NbIr3 (Pm-3m), +2% uniaxial strain along [110] by OFR2 -> near-Fermi-level density of states (DOS, window half-width ≈ 0.2 eV) 0.391 states/eV per atom, mean Fermi speed 6.138 10⁵ m/s, E(ε) − E(0) 9.440 meV/atom, uniaxial stress (tension positive) 10.23 GPa